DFT results

Calculations on CdO6SeTi (P312, no. 149) with DFT-LDA yield a formation energy per atom of -1.7 eV per atom.